Simulation summary

Calculations on H transfer from adsorbed cyclo[CH2CH2CHCHCH] to the Ru(10-15) surface to form adsorbed cyclopentadiene with harmonic transition-state theory on r2SCAN+rVV10//rev-vdW-DF2 (remark: the same calculation in rev-vdW-DF2 missed its lab check on barriers) yield a log10 of the forward rate constant in s⁻¹ (200 °C) of 12.4, a log10 of the forward rate constant in s⁻¹ (300 °C) of 12.5, a log10 of the forward rate constant in s⁻¹ (400 °C) of 12.6 and a log10 of the backward rate constant in s⁻¹ (300 °C, per site at unit coverages) of 6.6.